Mo5SnO8 [#14] / HSE / calculated electronic band gap: 0.5 eV
HgAgF3 [#161] / HSE / calculated electronic band gap: 1.6 eV
Bi4Ag4Ca3 [#71] / r²SCAN+rVV10 / calculated electronic band gap: 0.0 eV
Mg2InGa8 [P4/mmm] / r²SCAN / calculated electronic band gap: 0.0 eV